crystal  system  theory  remark  result
Ru(0001) at a terrace loading of 4.0 F/nm²  etch step *RuO3 + *F → RuO3F(g) (the Ru is an adatom, and takes F from the terrace), 1.01 nm² surface cell  RPBE//r2SCAN+rVV10  not checked against measurements; other bonds change too; the path was followed in a higher electronic state  reaction energy (to the adsorbed products, before desorption) 0.37 eV
elementary step BH2OH* + * → BHOH* + H* on Mo(321)  -  optB88-vdW//rev-vdW-DF2  not checked against measurements  reaction energy (each species adsorbed separately) -0.49 eV